## (101) face of alpha-cristobalite (SiO2) bearing 4.9 fluorine atoms per square nanometer, N atom (bonded to 2 H and N) of intact adsorbed N2H4, adsorbate coverage of 0.61 per nm²
PBEsol ΔSCF on r²SCAN+rVV10 geometries results
remark: not checked against measurements
chemical shift ΔEb of the nitrogen 1s binding energy relative to nitrogen bonded to 2 hydrogen atoms and to nitrogen in N2H4 vapour: 1.13 eV